Ca2PCl in #166
functional: r2SCAN+rVV10
hole mass in the heaviest direction: 3.58 mₑ
holes' distance to the next band at their edge: 0.00 eV
electrons' least distance to the next band, among the states near their edge: 1.64 eV
holes' least distance to the next band, among the states near their edge: 0.00 eV
limited density-of-states mass of the electrons: 1.18 mₑ

Li2SiS3 in #36
functional: r²SCAN
hole mass in the heaviest direction: 2.98 mₑ
holes' distance to the next band at their edge: 0.02 eV
electrons' least distance to the next band, among the states near their edge: 0.25 eV
holes' least distance to the next band, among the states near their edge: 0.00 eV

LuYS3 in Imm2
functional: r2SCAN+rVV10
hole mass in the heaviest direction: 1.09 mₑ
holes' distance to the next band at their edge: 0.10 eV
electrons' least distance to the next band, among the states near their edge: 1.62 eV
holes' least distance to the next band, among the states near their edge: 0.05 eV

InSeCl (indium selenide chloride) in #160
functional: a calculation of effective masses (r2SCAN on HSE06+D3's structure, without spin-orbit coupling)
remark: or more
hole mass in the heaviest direction: 50 mₑ

Sr3(BO3)P in P63/mmc
functional: r²SCAN
hole mass in the heaviest direction: 12.13 mₑ
holes' distance to the next band at their edge: 0.65 eV
least vertical distance from the electrons' band to the next, near its edge: 0.21 eV
holes' least distance to the next band, among the states near their edge: 0.17 eV

AlSr2SbO6 in #164
functional: r²SCAN
hole mass in the heaviest direction: 3.54 mₑ
holes' distance to the next band at their edge: 0.18 eV
electrons' least distance to the next band, among the states near their edge: 0.62 eV
holes' least distance to the next band, among the states near their edge: 0.01 eV
distance from the electrons' edge to the other spin's: 0.00 eV
distance from the holes' edge to the other spin's: 0.00 eV

Nb2SrO4 in #57
functional: r²SCAN
hole mass in the heaviest direction: 0.82 mₑ
holes' distance to the next band at their edge: 0.55 eV
electrons' least distance to the next band, among the states near their edge: 0.27 eV
holes' least distance to the next band, among the states near their edge: 0.35 eV
distance from the electrons' edge to the other spin's: 0.00 eV
distance from the holes' edge to the other spin's: 0.00 eV

Bi2CaBaLi2 in #164
functional: r2SCAN+rVV10
hole mass in the heaviest direction: 0.46 mₑ
holes' distance to the next band at their edge: 0.28 eV
electrons' least distance to the next band, among the states near their edge: 1.24 eV
holes' least distance to the next band, among the states near their edge: 0.19 eV
mean mass of the heavier carrier: 0.40 mₑ
contrast between the electrons' and the holes' directions: 17.9